ZnNiCoTi (space group F222, #22) | DFT-HSE06 | atomic volume: 12.1 Å^3/atom